Task: estimate the r2SCAN result for LaAg6Cd5 in I41/a.
Answer: mass per unit volume 8.99 g/cm^3, energy relative to the most stable decomposition products 24 meV atom⁻¹, E_coh per atom 2.36 eV/atom and electronic density of states at the Fermi level N(EF) 0.43 per eV per atom

Q: What does r²SCAN+rVV10 give for a (100) slab of B1 strontium monotelluride?
A: The ionisation energy is 4.73 eV.